DFT results

TaWN2 (Pmn21) | HSE12s+SOC | calculated E_gap 0.00 eV
ordered Sr₀.₇₅Ca₀.₂₅Se₂ (No. 3), +1.6% uniaxial strain along [001] | r²SCAN | calculated E_gap 0.82 eV
MoW₂S₆ (No. 8), +2.4% biaxial strain in the (001) plane | LDA | calculated E_gap 0.93 eV
LaZn (Pm-3m), on the lattice of LuZn | mBEEF | calculated E_gap 0.00 eV [expt.: unstrained LaZn (B2, Pm-3m): band gap = 0 eV (a metal, no gap)]
CuRhZn₂ (No. 99) | MS1 | calculated E_gap 0.00 eV
PbGeSi₂O₈ (No. 71) | HSE06 | calculated E_gap 3.55 eV
RuLuRbH₆ (No. 216) | HSE06 | calculated E_gap 3.51 eV
Sn₂Mg (No. 12) | HSE06 | calculated E_gap 0.00 eV